Cr4CuGeS8 (F-43m, no. 216) | r2SCAN | rms atomic displacement of copper per Cartesian direction at 298 K: 0.101 Å | rms atomic displacement of chromium per Cartesian direction at 298 K: 0.077 Å | rms atomic displacement of germanium per Cartesian direction at 298 K: 0.083 Å | rms atomic displacement of sulfur per Cartesian direction at 298 K: 0.083 Å